Simulation summary

| crystal | space group | functional | remark | enthalpy of mixing ΔH_mix with respect to pure Fm-3m thorium and Fm-3m sodium [meV/atom] |
|---|---|---|---|---|
| NaTh3 | Pm-3m | DFT-LDA | doubtful: it includes the strain energy of another functional's geometry | 407.0 |